| Formula | Case | Method | Remark | Result |
|---|---|---|---|---|
| non-crystalline Al2O3 with 7.2 surface OH groups per square nanometer | reaction nPrCOOH → C4H7O2* + H* (nPrCOOH = butanoic acid), cell footprint 1.11 nm² | r2SCAN+rVV10 | one patch of a glass that a learned potential made; the slab has a lower form | Bader charge of the reacting H atom at the transition state 0.65 e |
| amorphous form of InGaZnO4 | O atom (neighbours Ga at 1.87 Å (which has 4 O), Zn at 1.92 Å (3 O), Zn at 2.08 Å (4 O), Zn at 2.19 Å (5 O)), pristine structure from quench run 8, 1 eV line broadening, absolute energy scale set by the measured peak of ZnO | r2SCAN with a full core hole | not checked against measurements; a learned potential made the glass | peak cross-section of the O K-edge absorption (1st of 2 peaks) 1.19 Mb; peak cross-section of the O K-edge absorption (2nd of 2 peaks) 0.62 Mb |